## R-MnO₂, (100) surface, on: cation
r2SCAN+U results
energy of adsorption of H₂O at a metal or metalloid ion site: -1.13 eV
energy of adsorption of NH₃ at a metal or metalloid ion site: -1.51 eV
adsorption energy difference (H₂O minus NH₃) at a metal or metalloid cation site: 0.38 eV

## Au₅Li [P6/mmm]
r2SCAN results
B_0: 104 GPa